Simulation summary

RPBE on r²SCAN geometries gives interstitial Sb in NiSi (Pnma) (remark: not checked against measurements; it pushes an atom of Si off its site) a solution energy of Sb relative to bulk Sb of 4.44 eV.
r²SCAN gives Os_{N} in hexagonal VN (P-6m2, no. 187) (remark: not checked against measurements) a defect formation energy of dissolved Os, chemical potentials set by bulk Os and N2 of 11.15 eV.